DFT results

Y₄RuIr in C2/c, Ir-193 Moessbauer spectrometry; DFT (r2SCAN); Ir Mössbauer isomer shift with respect to iridium metal 2.50 mm/s